Calculated properties

| Crystal | Symmetry | System | Theory | E_surf [J/m²] |
|---|---|---|---|---|
| TiNi4 | I4/m, tetragonal | (110)-oriented surface, thickness t = 11.9 Å | PBEsol | 2.77 |
| MgHg4SeTe4 | Imm2, orthorhombic | (100)-oriented surface, thickness t = 6.8 Å | r2SCAN | 0.21 |